Calculated properties

bare AlN(10-10), band of the Si-N stretch of N bonded to three Al and Si (mixed with the symmetric Al-N stretch of N bonded to three Al and Si; skeletal bend at Al bonded to four N; one mode per cell) at the reacting site after the step SiMe3(NMe2) → SiMe3* + NMe2*, 0.9 nm² cell | rev-vdW-DF2 (remark: the product may have lower forms) | average bond length for the stretching mode 1.790 angstrom
adsorbate-free TiN(100), band of the antisymmetric Si-C stretch of CH3 bonded to Si (mixed with the rock of CH3 bonded to Si; the lower in wavenumber of 2 such; 2 modes per cell) at the reacting site after the step SiMe3Cl → SiMe3* + Cl*, simulation cell of 1.2 nm² | r²SCAN+rVV10 (remark: the product may have lower forms) | average bond length for the stretching mode 1.881 angstrom | longitudinal Cartesian force constant between the bonded atoms 13.3 eV/Å² | share of the assigned vibration in the band 54 %
β-Si3N4(0001) with 6.0 NH2/nm² and 6.0 NH/nm², band of the Si-N stretch of NH2 bonded to Si (mixed with the motion of the slab's own bonds; the lower in wavenumber of 2 such; one mode per cell) at the reacting site after the step Ru(dmbd)(CO)3 → Ru(dmbd)(CO)2* + CO (dmbd = 2,3-dimethylbutadiene), simulation cell of 1.5 nm² | r²SCAN+rVV10 (remark: the product may have lower forms) | average bond length for the stretching mode 1.747 angstrom | longitudinal Cartesian force constant between the bonded atoms 18.0 eV/Å² | share of the assigned vibration in the band 79 %
hydroxylated α-Al2O3(0001), with 15.3 bridging OH per nm², band of the Mo-O stretch of O bonded to Al and Mo (one mode per cell) at the reacting site after the step O-MoCl4* + H2O → O-MoCl3(OH)* + HCl (earlier: MoCl5 binds at O-H and loses Cl as HCl), 1.4 nm² cell | rev-vdW-DF2 (remark: the product may have lower forms) | average bond length for the stretching mode 1.743 angstrom
(101) surface of α-cristobalite SiO2 with 4.9 Q³ silanols/nm², band of the Si-O stretch of OH bonded to Si (mixed with the motion of the slab's own bonds; the higher in wavenumber of 2 such; 2 modes per cell) at the reacting site before the step O-HfCl3* + MeNH2 → O-HfCl2(NHMe)* + HCl (earlier: HfCl4 binds at O-H and loses Cl as HCl), simulation cell of 1.6 nm² | rev-vdW-DF2 | average bond length for the stretching mode 1.629 angstrom
clean Ru(0001), band of the C-H stretch of CH3 bonded to N (the 2nd highest in wavenumber of 3 such; one mode per cell) at the reacting site after the step SiMe3* → SiMe2* + Me* (earlier: SiMe3(NMe2) dissociates at its bond to NMe2), simulation cell of 1.0 nm² | r²SCAN+rVV10 (remark: the product may have lower forms) | average bond length for the stretching mode 1.105 angstrom | longitudinal Cartesian force constant between the bonded atoms 26.0 eV/Å²
Ge(100)-p(2×2) (clean, buckled dimers), band of the symmetric C-H stretch of CH2 bonded to C and N (the lower in wavenumber of 2 such; one mode per cell) at the reacting site after the step Hf(NEtMe)4 → Hf(NEtMe)3* + NEtMe*, simulation cell of 1.3 nm² | GGA-PBEsol (remark: another conformer than in r2SCAN+rVV10; the product may have lower forms) | average bond length for the stretching mode 1.115 angstrom
H-terminated Si(110) (apart from the reaction site), band of the Si-C stretch of CH3 bonded to Si (one mode per cell) at the reacting site after the step SiH3CH3(g) → SiH3* + CH3* (at two bonded surface atoms (bare Si and bare Si)), simulation cell of 1.3 nm² | rev-vdW-DF2 (remark: the product may have lower forms) | average bond length for the stretching mode 1.901 angstrom
bare (010) facet of β-phase Ga2O3, band of the antisymmetric C-H stretch of CH3 bonded to N (mixed with the C-H stretch of CH3 bonded to Si; the lower in wavenumber of 2 such; 2 modes per cell) at the reacting site after the step SiMe3(NMe2) → SiMe3* + NMe2*, simulation cell of 1.4 nm² | GGA-PBEsol (remark: the product may have lower forms) | average bond length for the stretching mode 1.105 angstrom
bare Mo(110), band of the symmetric Mo-C stretch of CH bonded to two C and Mo (one mode per cell) at the reacting site after the step aniline → NHPh* + H* (aniline dissociates at a bond to H), 1.1 nm² cell | rev-vdW-DF2 (remark: the product may have lower forms) | average bond length for the stretching mode 2.345 angstrom
hydroxylated monoclinic HfO2(-111), with 2.3 terminal OH and 2.3 bridging OH per nm², band of the Hf-O stretch of O bonded to two Hf and Ru (mixed with the skeletal bend at Hf bonded to six O; one mode per cell) at the reacting site after the step O-H* + Ru(EtCp)(dmpd) → O-Ru(EtCp)* + Hdmpd (dmpd = 2,4-dimethylpentadienyl), 1.3 nm² cell | GGA-PBEsol (remark: the product may have lower forms) | average bond length for the stretching mode 2.002 angstrom
Ir(111) + 1/4 ML O (fcc hollows, 2×2), band of the C-C stretch of CH bonded to two C, Ir and Pt (mixed with the C-C stretch of CH bonded to two C and Pt; bend of CH bonded to two C, Ir and Pt; one mode per cell) at the reacting site after the step Pt(MeCp)Me3 → C9H15Pt* + H* (Pt(MeCp)Me3 dissociates at a C-H bond of the ring's methyl), simulation cell of 1.0 nm² | r²SCAN+rVV10 (remark: the product may have lower forms) | average bond length for the stretching mode 1.484 angstrom | longitudinal Cartesian force constant between the bonded atoms 18.2 eV/Å² | share of the assigned vibration in the band 30 %
otherwise H-covered Si0.75Ge0.25(001)-2×1, band of the symmetric Si-H stretch of SiH3 bonded to Si (2 modes per cell) at the reacting site after the step Si2H6(g) → SiH3* + SiH3* (at the two atoms of one dimer (bare Si and bare Si)), 2.4 nm² cell | rev-vdW-DF2 (remark: the product may have lower forms) | average bond length for the stretching mode 1.498 angstrom
bare hexagonal La2O3(0001), band of the antisymmetric Mo-O stretch of O bonded to La and Mo (2 modes per cell) at the reacting site after the step MoO2Cl2 → MoO2Cl* + Cl*, simulation cell of 1.2 nm² | rev-vdW-DF2 (remark: the product may have lower forms) | average bond length for the stretching mode 1.773 angstrom
a-InGaZnO4 surface at a coverage of 6.9 OH/nm², band of the Ga-O stretch of O bonded to Ga and W (one mode per cell) at the reacting site before the step O-WF5* + H2O → O-WF4(OH)* + HF (earlier: WF6 binds at O-H and loses F as HF), simulation cell of 1.2 nm² | GGA-PBEsol (remark: one small patch, and a learned potential made the glass) | average bond length for the stretching mode 1.895 angstrom